ordered InP0.5As0.5 (Cm, monoclinic) / PET-OMat-S+D3(BJ) (machine-learned potential) / bulk modulus B_0: 59 GPa
RuCo (Pm-3m, cubic) / RPBE / net magnetization: 1.0 μB/atom
FeBr2, sheet / DFT (PBE) / average DOS within approximately ±0.2 eV of the Fermi level: 0.967 states/eV per atom / spin polarization near the Fermi level: -100 % / maximum atom-resolved spin moment: 3.496 Bohr magnetons
ordered Ga0.5Al0.5N (Pm, monoclinic), +1.5% biaxial strain in the (100) plane, other dimensions held / DFT (PBEsol) / mean NN distance: 2.067 angstrom / d_min(Ga–first shell): 2.086 angstrom / maximum first-shell Ga–neighbour separation r_max: 2.132 angstrom
ordered In0.375Ga0.375Al0.25P (P3m1, trigonal) / DFT (PBE) / calculated E_gap: 0.8 eV
L11 PtCu (R-3m), +1% biaxial strain in the (0001) plane, other dimensions held / r2SCAN meta-GGA (remark: doubtful) / average DOS within approximately ±0.2 eV of the Fermi level: 0.403 states/eV per atom
MnV2Si (Fm-3m, cubic) / MACE-MPA-0 (machine-learned potential) / cell volume per atom: 12 Å^3/atom
NbSTe (P-3m1) / PBE+D3(BJ) (remark: doubtful) / average DOS within approximately ±0.4 eV of the Fermi level: 0.820 states/eV per atom